Calculated properties

Hg₂ErLi (#225) was studied in DFT-r2SCAN (remark: 4f moments left out), where its net magnetic moment μ equals 0.0 Bohr magnetons per atom. Within DFT-r2SCAN, Ge₂NbN₄ (#194) is found to have a T_vis (daylight, 200 nm thick film) of 4 %, a localized surface plasmon resonance quality factor −ε_1/ε_2 at 555 nm of 0.00, a 555 nm reflectivity of 28 % and a polarization-dependent reflectance difference (555 nm) of 2 points. Within phonons alone in r2SCAN, at 300 K, Be₂Ti₂C₃ (#166) is found to have a r2SCAN electron mean free path at 300 K of 20.2 nm. Li2La2Pr4Ga (I4/mmm) was studied in DFT-PBEsol, where its ρ equals 5.88 g/cm3, its energy relative to competing phases equals 56 meV/atom and its electronic density of states at the Fermi level N(E_F) equals 1.06 per eV per atom. Zn₂HgCs₂GeTe₆ (#15) was studied in DFT-r2SCAN, where its formation energy per atom equals -0.6 eV per atom. Within DFT-r2SCAN, β-USi2 (P6/mmm) is found to have a net magnetic moment μ of 0.0 Bohr magnetons per atom. Within DFT-r2SCAN, the (10-10) surface of Mn3Co3Ge2P (P-62m) is found to have a γ_surf of 1.7 J m-2. Within G₀W₀@r2SCAN, NiAs-type PtBi (P63/mmc) is found to have a G0W0 electron lifetime at 2 eV of 9.9 fs, a λ_IMFP of electrons at an energy of 2 eV (G0W0) of 11.7 nm, a λ_IMFP of electrons at an energy of 5 eV (G0W0) of 1.9 nm, a hot-hole lifetime at 2 eV (G0W0) of 10.7 fs and an inelastic mean free path (IMFP) of 2 eV holes from G₀W₀ of 4.2 nm. Within DFT-r2SCAN, CuNa₂AsS₄ (#5) is found to have a volume of 22 Å3/atom. KPS2 (Cc) was studied in r2SCAN+rVV10, where its ρ equals 2.11 g/cm3, its energy relative to competing phases equals 110 meV/atom and its cohesion energy equals 3.44 eV per atom. Within DFT-r2SCAN, the (001) facet of Cu₃TaPo₄ (#42) (remark: may be polar) is found to have a γ_surf of 0.2 J m-2. CdHgBaSb₂ (#62) was studied in HSE06+D3, where its calculated energy band gap equals 0.3 eV. Within r2SCAN+rVV10, VTaCu₂Ag₂Cs₂Te₈ (#4) is found to have a ρ of 5.89 g/cm3, an energy relative to competing phases of 26 meV/atom and a cohesion energy of 3.62 eV per atom. Within DFT-r2SCAN, aluminium molybdate (#148) is found to have a ρ of 3.30 g/cm3, an energy relative to competing phases of -27 meV/atom and a cohesion energy of 5.88 eV per atom. Zr₂HfN₄ (#74) (carriers: electrons, per-atom: 0.1) was studied in DFT-r2SCAN, where its T_c at 0.1 e/atom electron doping (r2SCAN) equals 5.8 K, its anisotropic T_c at a doping of 0.1 electrons per atom (r2SCAN) equals 7.2 K, its r2SCAN electron-phonon coupling constant λ at a doping of 0.1 electrons per atom equals 0.54 and its ω_log (r2SCAN, electron doping of 0.1 e/atom) equals 35.0 meV. Within r2SCAN+rVV10, SrCd2Sb2 (Pnma) is found to have a formation energy per atom of -0.6 eV per atom. Within DFT-r2SCAN, the (111) facet of yttrium orthoscandate (#73) is found to have a γ_surf of 1.0 J m-2. Cd₂CN₂S (#115) (wavelength: 248, thickness: 2000, diameter: 50, bias: 3, gap: HSE06, bands: semilocal) was studied in HSE06, with r2SCAN's spin-orbit correction, where its calculated band gap energy E_g of the photodiode material equals 2.65 eV. Within r2SCAN+rVV10, Al₂Ca₃SrGe₂O₁₂ (#160) is found to have a ρ of 4.77 g/cm3, an energy relative to competing phases of 100 meV/atom, a cohesion energy of 5.66 eV per atom and an electronic density of states at the Fermi level N(E_F) of 0.39 per eV per atom. CaPbSe2 (R-3m) was studied in DFT-HSE06, where its calculated energy band gap equals 1.6 eV. CsW3Br3Cl4 (R3) was studied in an optimally tuned hybrid (PBE-based), where its SR exact-exchange weight from optimal tuning equals 11.9 % and its spread of the Wannier function used for tuning equals 5.74 Å². Within r2SCAN+rVV10, Ca6N2Te3 (R-3c) is found to have a κ_lat along the a axis at 300 K from the phonon Boltzmann equation in r2SCAN of 2.21 W/(m K), a κ_L along b at 300 K (r2SCAN, phonon BTE) of 2.21 W/(m K), a κ_ph ∥ c (300 K, BTE, r2SCAN) of 3.38 W/(m K), a r2SCAN BTE mean free path Λ_50 at 50% thermal conductivity accumulation at 300 K of 34.2 nm, a mean κ_lat at 300 K with no phonon–isotope scattering (r2SCAN phonon BTE) of 2.63 W/(m K) and a proportion of heat-carrying phonon scattering due to four-phonon interactions in an r2SCAN BTE calculation at 300 K of 5.5 %. Sc₂AgTlTe₄ (#63) was studied in DFT-r2SCAN, where its net magnetic moment μ equals 0.0 Bohr magnetons per atom. Within DFT-r2SCAN, Zr₄ScC₄O (#139) is found to have a ρ of 6.16 g/cm3, an energy relative to competing phases of 2 meV/atom, a cohesion energy of 7.48 eV per atom and an electronic density of states at the Fermi level N(E_F) of 0.17 per eV per atom.